Computed values

formula, theory, remark, ΔE of reaction with adsorbates at infinite separation [eV]
the reaction CH3O* → HCHO* + H* on Mo(110), r2SCAN+rVV10//rev-vdW-DF2, not checked against measurements, -0.32
the reaction CH2CHCHC* → CHCHCHC* + H* on Ru(10-11), optB88-vdW//rev-vdW-DF2, not checked against measurements, -0.34